Simulation summary

Compound	System	Theory	Remark	50 eV total electron ionisation (EI) cross-section [Å²]	70 eV total electron ionisation (EI) cross-section [Å²]	100 eV total electron ionisation (EI) cross-section [Å²]	200 eV total electron ionisation (EI) cross-section [Å²]	500 eV total electron ionisation (EI) cross-section [Å²]	1000 eV total electron ionisation (EI) cross-section [Å²]
gaseous Sn(dmamp)2	name: bis(1-dimethylamino-2-methyl-2-propoxo)tin	binary-encounter-Bethe (BEB) theory on G0W0 levels//ωB97X-D3(BJ)	not checked against measurements	46.4	49.0	47.5	37.5	22.0	13.3
gaseous Ru(CO)3(tBu-dad)	name: tricarbonyl(1,4-di-tert-butyl-1,4-diazabutadiene)ruthenium	binary-encounter-Bethe (BEB) theory on G0W0 levels//ωB97X-D3(BJ)	not checked against measurements	45.3	48.3	47.5	38.3	22.7	13.9
gaseous IrMe3	name: trimethyliridium	binary-encounter-Bethe (BEB) theory on G0W0 levels//ωB97X-D3(BJ)	not checked against measurements	18.2	18.7	17.9	14.0	8.11	4.89
gaseous InMe	name: methylindium	binary-encounter-Bethe (BEB) theory on G0W0 levels//ωB97X-D3(BJ)	not checked against measurements	8.21	8.44	8.09	6.44	3.88	2.39
gaseous Nb(NMe2)5	name: pentakis(dimethylamido)niobium	binary-encounter-Bethe (BEB) theory on G0W0 levels//ωB97X-D3(BJ)	not checked against measurements	49.3	51.7	49.9	39.3	22.9	13.8
gaseous Hf(NH2)2(NMe2)	name: diamido(dimethylamido)hafnium	binary-encounter-Bethe (BEB) theory on G0W0 levels//ωB97X-D3(BJ)	not checked against measurements	19.8	20.5	19.7	15.5	9.02	5.45
gaseous Ti(OMe)3	name: trimethoxotitanium	binary-encounter-Bethe (BEB) theory on G0W0 levels//ωB97X-D3(BJ)	not checked against measurements	17.4	18.8	18.7	15.4	9.35	5.74
gaseous Mo(CO)5(OH2)	name: aquapentacarbonylmolybdenum	binary-encounter-Bethe (BEB) theory on G0W0 levels//ωB97X-D3(BJ)	not checked against measurements	22.1	24.1	24.2	20.2	12.4	7.66
gaseous Cr(C6H6)(CO)3	name: (benzene)tricarbonylchromium	binary-encounter-Bethe (BEB) theory on G0W0 levels//ωB97X-D3(BJ)	not checked against measurements	25.3	27.4	27.3	22.7	13.8	8.52
gaseous Si(vinyl)	name: vinylsilicon	binary-encounter-Bethe (BEB) theory on G0W0 levels//ωB97X-D3(BJ)	not checked against measurements	9.46	9.48	8.82	6.59	3.69	2.20
gaseous Ge(dmae)2	name: bis(2-dimethylaminoethoxo)germanium	binary-encounter-Bethe (BEB) theory on G0W0 levels//ωB97X-D3(BJ)	not checked against measurements	34.6	36.6	35.6	28.3	16.6	10.1
gaseous Ir(dmae)2	name: bis(2-dimethylaminoethoxo)iridium	binary-encounter-Bethe (BEB) theory on G0W0 levels//ωB97X-D3(BJ)	not checked against measurements	40.8	42.8	41.6	33.1	19.5	11.8
gaseous MoCp2Cl	name: chlorobis(cyclopentadienyl)molybdenum	binary-encounter-Bethe (BEB) theory on G0W0 levels//ωB97X-D3(BJ)	not checked against measurements	33.8	35.0	33.5	26.1	15.1	9.10
gaseous PMe2(NiPr2)	name: (diisopropylamino)dimethylphosphine	binary-encounter-Bethe (BEB) theory on Hartree-Fock orbitals with an ωB97M-V threshold	not checked against measurements	25.9	27.5	26.6	21.0	12.2	7.37
gaseous Si(NH2)3	name: triamidosilicon	binary-encounter-Bethe (BEB) theory on G0W0 levels//ωB97X-D3(BJ)	not checked against measurements	11.6	12.2	11.8	9.26	5.40	3.26
gaseous MoCp(CO)3	name: tricarbonyl(cyclopentadienyl)molybdenum	binary-encounter-Bethe (BEB) theory on G0W0 levels//ωB97X-D3(BJ)	not checked against measurements	24.9	26.7	26.3	21.4	12.8	7.83
gaseous PdCp(NH2)	name: amido(cyclopentadienyl)palladium	binary-encounter-Bethe (BEB) theory on G0W0 levels//ωB97X-D3(BJ)	not checked against measurements	21.2	22.3	21.7	17.5	10.4	6.33
gaseous GeMe3(NiPr2)	name: (diisopropylamino)trimethylgermane	binary-encounter-Bethe (BEB) theory on G0W0 levels//ωB97X-D3(BJ)	not checked against measurements	32.5	34.0	32.8	25.5	14.7	8.87
gaseous YH(tBu)2	name: bis(tert-butyl)hydridoyttrium	binary-encounter-Bethe (BEB) theory on Hartree-Fock orbitals with an ωB97M-V threshold	not checked against measurements	25.8	27.0	26.1	20.4	11.8	7.13
gaseous BCl2(PH3)	name: dichloro(phosphine)boron	binary-encounter-Bethe (BEB) theory on G0W0 levels//ωB97X-D3(BJ)	not checked against measurements	14.1	14.4	13.5	10.2	5.71	3.40
gaseous InH(NEtMe)	name: (ethylmethylamido)hydridoindium	binary-encounter-Bethe (BEB) theory on G0W0 levels//ωB97X-D3(BJ)	not checked against measurements	16.1	16.9	16.4	13.1	7.78	4.76
gaseous Ir(acac)(C2H4)	name: (acetylacetonato)(ethylene)iridium	binary-encounter-Bethe (BEB) theory on G0W0 levels//ωB97X-D3(BJ)	not checked against measurements	29.6	31.0	30.1	24.0	14.2	8.61
gaseous Sb(NH2)2	name: diamidoantimony	binary-encounter-Bethe (BEB) theory on G0W0 levels//ωB97X-D3(BJ)	not checked against measurements	10.6	10.8	10.2	7.85	4.48	2.69
gaseous GaMe(NH2)	name: amido(methyl)gallium	binary-encounter-Bethe (BEB) theory on G0W0 levels//ωB97X-D3(BJ)	not checked against measurements	9.16	9.61	9.34	7.58	4.68	2.94